DFT results

| Formula | Space group | Functional | Result |
|---|---|---|---|
| AlAsGa2P2 | No. 119 | PET-OMat-S (machine-learned potential) | modulus of rigidity (Hill average) 44.73 GPa; E_Hill 111.2 GPa; elastic stiffness constant C11 139.4 GPa; elastic stiffness constant C12 26.19 GPa; elastic stiffness constant C13 51.34 GPa; elastic stiffness constant C33 112.2 GPa |
| SrPb2SnO | P4/mmm | MACE-MPA-0 (machine-learned potential) | modulus of rigidity (Hill average) 22.03 GPa; E_Hill 58.12 GPa; elastic stiffness constant C11 80.10 GPa; elastic stiffness constant C12 42.92 GPa; elastic stiffness constant C13 33.21 GPa; elastic stiffness constant C33 103.8 GPa |
| MgHg2Te3 | I-4m2 | PBEsol | modulus of rigidity (Hill average) 12.96 GPa; E_Hill 35.07 GPa; elastic stiffness constant C11 62.57 GPa; elastic stiffness constant C12 23.50 GPa; elastic stiffness constant C13 34.17 GPa; elastic stiffness constant C33 48.25 GPa |
| Ga3Al3P2Sb4 | P3m1 | PET-MAD-S 1.6 (machine-learned potential) | modulus of rigidity (Hill average) 31.69 GPa; E_Hill 79.94 GPa; elastic stiffness constant C11 97.70 GPa; elastic stiffness constant C12 35.96 GPa; elastic stiffness constant C13 27.38 GPa; elastic stiffness constant C33 127.2 GPa |
| P2TaV | No. 26 | PET-MAD-S 1.6 (machine-learned potential) | modulus of rigidity (Hill average) 114.8 GPa; E_Hill 275.5 GPa; Poisson's ratio from the Hill-averaged bulk and shear moduli 0.200; polycrystalline longitudinal sound velocity 6.079 km s⁻¹; transverse elastic wave velocity in the polycrystal 3.721 km s⁻¹; ΘD (elastic) 499.1 K |
| O8Pb3Sn | No. 6 | SevenNet-0 (machine-learned potential) | modulus of rigidity (Hill average) 32.55 GPa; E_Hill 86.01 GPa; highest Γ-point phonon frequency of the simulation cell 539.0 cm⁻¹; PbO2–SnO2 mixing energy (Pnma endmembers as reference) 9.853 meV/atom; Poisson's ratio from the Hill-averaged bulk and shear moduli 0.321; polycrystalline longitudinal sound velocity 3.734 km s⁻¹ |
| AuCu5Sn2 | Amm2 | MACE-MPA-0 (machine-learned potential) | modulus of rigidity (Hill average) 23.25 GPa; E_Hill 64.66 GPa; Poisson's ratio from the Hill-averaged bulk and shear moduli 0.391; polycrystalline longitudinal sound velocity 3.583 km s⁻¹; transverse elastic wave velocity in the polycrystal 1.517 km s⁻¹; ΘD (elastic) 205.0 K |
| AlCaN3Sr2 | No. 123 | SevenNet-l3i5 (machine-learned potential) | modulus of rigidity (Hill average) 29.47 GPa; E_Hill 76.73 GPa; elastic stiffness constant C11 111.2 GPa; elastic stiffness constant C12 28.84 GPa; elastic stiffness constant C13 54.30 GPa; elastic stiffness constant C33 83.44 GPa |
| HMo2 | No. 141 | PET-MAD-S 1.6 (machine-learned potential) | modulus of rigidity (Hill average) 64.90 GPa; E_Hill 176.2 GPa; elastic stiffness constant C11 327.6 GPa; elastic stiffness constant C12 146.2 GPa; elastic stiffness constant C13 151.3 GPa; elastic stiffness constant C33 299.7 GPa |
| Be2PAt | I-42d | PET-MAD-S 1.6+D3(BJ) (machine-learned potential) | modulus of rigidity (Hill average) 34.78 GPa; E_Hill 86.30 GPa; elastic stiffness constant C11 84.89 GPa; elastic stiffness constant C12 31.74 GPa; elastic stiffness constant C13 42.56 GPa; elastic stiffness constant C33 100.3 GPa |
| Ga2Ir2La | No. 139 | MACE-MPA-0 (machine-learned potential) | modulus of rigidity (Hill average) 46.15 GPa; E_Hill 121.0 GPa; elastic stiffness constant C11 163.6 GPa; elastic stiffness constant C12 75.71 GPa; elastic stiffness constant C13 79.25 GPa; elastic stiffness constant C33 160.8 GPa |
| K2NiBr5 | I4mm | PBEsol | modulus of rigidity (Hill average) 4.91 GPa; E_Hill 13.29 GPa; elastic stiffness constant C11 23.78 GPa; elastic stiffness constant C12 13.20 GPa; elastic stiffness constant C13 12.16 GPa; elastic stiffness constant C33 16.61 GPa |
| V4Ir6AlIn | I4/mmm | PET-OMat-S (machine-learned potential) | modulus of rigidity (Hill average) 101.3 GPa; E_Hill 265.1 GPa; highest Γ-point phonon frequency of the simulation cell 296.5 cm⁻¹; Poisson's ratio from the Hill-averaged bulk and shear moduli 0.308; polycrystalline longitudinal sound velocity 5.055 km s⁻¹; transverse elastic wave velocity in the polycrystal 2.662 km s⁻¹ |
| ordered Ge0.1Sn0.9 | No. 160 | GFN1-xTB (tight binding) | modulus of rigidity (Hill average) 17.77 GPa; E_Hill 48.46 GPa; elastic stiffness constant C11 85.40 GPa; elastic stiffness constant C12 46.31 GPa; elastic stiffness constant C13 44.89 GPa; elastic stiffness constant C33 88.41 GPa |
| Ag2BeS4Sn | No. 121 | PBEsol | modulus of rigidity (Hill average) 22.31 GPa; E_Hill 60.52 GPa; elastic stiffness constant C11 82.66 GPa; elastic stiffness constant C12 60.68 GPa; elastic stiffness constant C13 61.19 GPa |
| AlAs8Ga5In2 | No. 156 | PET-MAD-S 1.6 (machine-learned potential) | modulus of rigidity (Hill average) 35.37 GPa; E_Hill 89.14 GPa; elastic stiffness constant C11 111.9 GPa; elastic stiffness constant C12 41.65 GPa; elastic stiffness constant C13 28.06 GPa; elastic stiffness constant C33 138.0 GPa |
| As2CdGeIn2Sb2 | No. 42 | PET-OMat-S+D3(BJ) (machine-learned potential) | modulus of rigidity (Hill average) 21.61 GPa; E_Hill 56.50 GPa; highest Γ-point phonon frequency of the simulation cell 234.5 cm⁻¹; CdIn2GeAs4–CdIn2GeSb4 mixing energy (I-42m endmembers as reference) 17.12 meV/atom; Poisson's ratio from the Hill-averaged bulk and shear moduli 0.307; polycrystalline longitudinal sound velocity 3.727 km s⁻¹ |
| HfMnSc2 | No. 123 | MACE-MPA-0 (machine-learned potential) | modulus of rigidity (Hill average) 28.46 GPa; E_Hill 71.54 GPa; elastic stiffness constant C11 86.49 GPa; elastic stiffness constant C12 19.80 GPa; elastic stiffness constant C13 41.04 GPa; elastic stiffness constant C33 64.49 GPa |
| AuRhSe2 | No. 166 | PBEsol | modulus of rigidity (Hill average) 25.42 GPa; E_Hill 70.19 GPa; elastic stiffness constant C11 116.9 GPa; elastic stiffness constant C12 57.93 GPa; elastic stiffness constant C13 86.57 GPa; elastic stiffness constant C33 279.1 GPa |
| TaPt3 | P4/mmm | PET-MAD-S 1.6 (machine-learned potential) | modulus of rigidity (Hill average) 87.06 GPa; E_Hill 231.5 GPa; elastic stiffness constant C11 353.4 GPa; elastic stiffness constant C12 134.2 GPa; elastic stiffness constant C13 174.8 GPa; elastic stiffness constant C33 366.0 GPa |
| double perovskite Ba2MgWO6 | Fm-3m | r²SCAN | modulus of rigidity (Hill average) 82.81 GPa; E_Hill 206.7 GPa; elastic stiffness constant C11 219.5 GPa; elastic stiffness constant C12 95.25 GPa; elastic stiffness constant C44 100.4 GPa; Poisson's ratio from the Hill-averaged bulk and shear moduli 0.248 |
| Nb5Ti | No. 12 | PET-OMAD-S (machine-learned potential) | modulus of rigidity (Hill average) 16.17 GPa; E_Hill 46.68 GPa; Poisson's ratio from the Hill-averaged bulk and shear moduli 0.443; polycrystalline longitudinal sound velocity 4.403 km s⁻¹; transverse elastic wave velocity in the polycrystal 1.406 km s⁻¹; ΘD (elastic) 184.1 K |
| Ag2BiBrCl5Na | No. 1 | PBEsol | modulus of rigidity (Hill average) 5.87 GPa; E_Hill 16.49 GPa; highest Γ-point phonon frequency of the simulation cell 240.4 cm⁻¹; NaAg2BiBr6–NaAg2BiCl6 mixing energy (R3 endmembers as reference) 2.040 meV/atom; Poisson's ratio from the Hill-averaged bulk and shear moduli 0.405; polycrystalline longitudinal sound velocity 2.855 km s⁻¹ |
| TaRuRh2 | P4/mmm | MACE-MPA-0 (machine-learned potential) | modulus of rigidity (Hill average) 146.7 GPa; E_Hill 375.5 GPa; elastic stiffness constant C11 424.9 GPa; elastic stiffness constant C12 229.0 GPa; elastic stiffness constant C13 201.9 GPa; elastic stiffness constant C33 442.2 GPa |
| NaLa2TaS3O3 | Pc | MACE-MPA-0+D3(BJ) (machine-learned potential) | modulus of rigidity (Hill average) 29.76 GPa; E_Hill 77.73 GPa; highest Γ-point phonon frequency of the simulation cell 614.2 cm⁻¹; Poisson's ratio from the Hill-averaged bulk and shear moduli 0.306; polycrystalline longitudinal sound velocity 4.401 km s⁻¹; transverse elastic wave velocity in the polycrystal 2.327 km s⁻¹ |
| BiInTe2 | No. 12 | PBEsol | modulus of rigidity (Hill average) 6.60 GPa; E_Hill 18.48 GPa; highest Γ-point phonon frequency of the simulation cell 156.4 cm⁻¹; Poisson's ratio from the Hill-averaged bulk and shear moduli 0.400; polycrystalline longitudinal sound velocity 2.471 km s⁻¹; transverse elastic wave velocity in the polycrystal 1.007 km s⁻¹ |
| Ag2FeInO4 | C2/m | r²SCAN | modulus of rigidity (Hill average) 33.21 GPa; E_Hill 92.14 GPa; highest Γ-point phonon frequency of the simulation cell 655.7 cm⁻¹; highest spin moment of any atom 4.044 μB; Poisson's ratio from the Hill-averaged bulk and shear moduli 0.387; polycrystalline longitudinal sound velocity 5.115 km s⁻¹ |
| ordered BaMg1.5Zn0.5 | No. 166 | SevenNet-0 (machine-learned potential) | modulus of rigidity (Hill average) 9.42 GPa; E_Hill 24.61 GPa; elastic stiffness constant C11 35.32 GPa; elastic stiffness constant C12 15.47 GPa; elastic stiffness constant C13 15.43 GPa; elastic stiffness constant C33 27.95 GPa |
| Br3F2HI3Sc3 | No. 8 | HSE06+D3(BJ) | modulus of rigidity (Hill average) 17.64 GPa; E_Hill 45.69 GPa; highest Γ-point phonon frequency of the simulation cell 1029 cm⁻¹; ScHBrI–ScFBrI mixing energy (R3m endmembers as reference) -2.191 meV/atom; Poisson's ratio from the Hill-averaged bulk and shear moduli 0.295 |
| AuTlI3Br | Cc | rVV10 | modulus of rigidity (Hill average) 5.57 GPa; E_Hill 15.06 GPa; highest Γ-point phonon frequency of the simulation cell 189.8 cm⁻¹; AuTlBr4–AuTlI4 mixing energy (C2/m endmembers as reference) 1.050 meV/atom; Poisson's ratio from the Hill-averaged bulk and shear moduli 0.353; polycrystalline longitudinal sound velocity 1.980 km s⁻¹ |
| CdO3Sr2 | No. 139 | MACE-MPA-0 (machine-learned potential) | modulus of rigidity (Hill average) 55.83 GPa; E_Hill 138.0 GPa; elastic stiffness constant C11 151.0 GPa; elastic stiffness constant C12 50.03 GPa; elastic stiffness constant C13 52.91 GPa; elastic stiffness constant C33 173.1 GPa |
| CsKTl2Pb2 | P4mm | HSE06 | modulus of rigidity (Hill average) 7.17 GPa; E_Hill 18.09 GPa; elastic stiffness constant C11 31.76 GPa; elastic stiffness constant C12 14.24 GPa; elastic stiffness constant C13 6.94 GPa; elastic stiffness constant C33 11.84 GPa |